B2NP (space group P-6m2); mBJ; electron band mass 0.17 m₀
tetragonal BiOCl (space group P4/nmm); PBE+D3(BJ); wavenumber of the lowest-lying optical phonon at the Brillouin zone centre (negative if imaginary) 69.65 cm⁻¹